DFT results

| Crystal | Space group | Case | Functional | Strain-induced change in total energy [meV/atom] | Uniaxial stress (tension positive) [GPa] |
|---|---|---|---|---|---|
| ordered InAs$_{0.125}$P$_{0.125}$Sb$_{0.75}$ | Imm2 | uniaxial strain ε = +1.5% along [100] | PET-OMAD-S (machine-learned potential) | 1.262 | 0.810 |